{"compound": "MgIrRhAl", "space_group": "F-43m", "system": "neutral Al-on-Ir antisite, 32-atom cell", "method": "rev-vdW-DF2", "N(E) within ~0.4 eV of EF [states/eV per atom]": 0.229}
{"compound": "tetragonal MnPt₈", "space_group": "No. 139", "system": "neutral interstitial C, 27-atom cell, Mn-rich", "method": "MS-PBEl", "remark": "doubtful: it includes the strain energy of another functional's geometry", "formation energy E_f [eV]": 2.6}
{"compound": "monoclinic MgZn₂Te₃", "space_group": "No. 9", "system": "(010) surface, 19.8 Å film", "method": "r²SCAN", "theoretical band gap Eg [eV]": 2.3}
{"compound": "ZrIBr2", "space_group": "Cmcm", "system": "Se substituting for Br, 1 in 16", "method": "rVV10", "N(E) within ~0.4 eV of EF [states/eV per atom]": 0.457}
{"compound": "cubic CaLaPdAu", "space_group": "No. 216", "system": "(110) surface, 7.6 Å film", "method": "r²SCAN", "vacuum work function [eV]": 2.9}
{"compound": "monoclinic monocalcium aluminate", "space_group": "No. 11", "system": "Nb substitutional on Al (site 2 of 2), 1 in 8", "method": "DD-r2SCANH", "remark": "doubtful", "theoretical max. energy gap near EF [eV]": 3.979}
{"compound": "MgMnAu2", "space_group": "P4/mmm", "system": "(110) surface, 6.8 Å film", "method": "PBEsol", "surface energy σ [J/m^2]": 1.1}
{"compound": "tetragonal NaLiMnBr₄", "space_group": "No. 82", "method": "vdW-DF-C09", "harmonic mean of the directional hole effective masses [m_e]": 2.402, "largest single-site spin moment (m_max) [μB]": 4.457}
{"compound": "hexagonal Co₂PdNi", "space_group": "No. 187", "system": "Ga substitutional on Ni, 25% Ga", "method": "PBEsol", "cell length a [Å]": 2.597, "c [Å]": 16.25, "doped-site bond distance d_avg, averaged over the 12 nearest neighbours [Å]": 2.580, "per-atom volume change ΔV/V0 [%]": 1.971}
{"compound": "rhombohedral Cd₇STe₆", "space_group": "No. 160", "system": "Al substitutional on Cd (site 5 of 7), 1 in 21", "method": "r²SCAN", "substitution energy [eV]": 0.5}
{"compound": "rhombohedral Ga₆AlP₆As", "space_group": "No. 160", "system": "neutral Ga vacancy (site 3 of 6), 42-atom cell, from the pure elements", "method": "vdW-DF2", "remark": "doubtful: it includes the strain energy of another functional's geometry", "formation energy E_f [eV]": 2.8}
{"compound": "monoclinic In₄AlP₂As₃", "space_group": "No. 8", "method": "HSE06", "ΔHf [eV atom⁻¹]": -0.4}
{"compound": "Hf4Se", "space_group": "I-42d", "system": "(100) surface, 8.2 Å film", "method": "MACE-MPA-0 (machine-learned potential)", "surface energy σ [J/m^2]": 1.2}
{"compound": "rhombohedral Pd₃Ge₄", "space_group": "No. 166", "system": "(112̄0) surface, 5.9 Å film", "method": "r²SCAN", "vacuum work function [eV]": 4.7}
{"compound": "orthorhombic TiTaNi₂AlSi₃", "space_group": "No. 25", "method": "MACE-MPA-0 (machine-learned potential)", "remark": "doubtful: the cell and its end members may not have kept one structure", "energy of mixing ΔE_mix (reference states: TiTaNi₂Al₄ and TiTaNi₂Si₄, both in space group Pmm2) [meV atom⁻¹]": -3.315}
{"compound": "Hf2InB2", "space_group": "Cmmm", "system": "(110) surface, 9.1 Å film", "method": "MS0", "vacuum work function [eV]": 3.6}
{"compound": "D022 VPd₃", "space_group": "No. 139", "system": "W substitutional on vanadium, 1 in 8", "method": "PBEsol", "remark": "doubtful", "N(E) within ~0.4 eV of EF [states/eV per atom]": 0.824, "spin polarisation near the Fermi level [%]": 13.18, "total magnetic moment per cell [μB]": 1.885, "largest single-site spin moment (m_max) [μB]": 1.115}
{"compound": "monoclinic Gd₅V₂O₁₂", "space_group": "No. 5", "method": "PBEsol", "largest single-site spin moment (m_max) [μB]": 6.865}
{"compound": "tetragonal V₂Sn", "space_group": "No. 139", "system": "(100) surface, 8.1 Å film", "method": "r²SCAN", "mean NN distance [Å]": 2.538, "film thickness (nucleus to nucleus) [Å]": 6.834, "shortest interatomic distance [Å]": 2.399}
{"compound": "PtAg3", "system": "(11-20) film, about 8 Å thick ({110} on the underlying cubic axes), with Mg for the outermost Ag", "method": "HSE06", "vacuum work function [eV]": 3.6}
{"compound": "trigonal Ta₂Mo₂CN", "space_group": "No. 164", "method": "PBEsol", "N(E) within ~0.4 eV of EF [states/eV per atom]": 0.543}
{"compound": "monoclinic zinc molybdate", "space_group": "No. 13", "system": "As substitutional on O (2-fold site), 1 in 16", "method": "r²SCAN", "remark": "doubtful", "theoretical max. energy gap near EF [eV]": 0.807, "observed": "undoped ZnMoO4 (wolframite, P2/c): band gap = 3.22 eV"}
{"compound": "Na2AcBiSe4", "space_group": "P2/m", "method": "HSE06", "theoretical max. energy gap near EF [eV]": 2.079, "theoretical electronic gap between occupied and empty levels [eV]": 2.079}
{"compound": "orthorhombic Sr₄Al₃Ga₃", "space_group": "No. 38", "method": "AM05", "N(E) within ~0.4 eV of EF [states/eV per atom]": 0.639}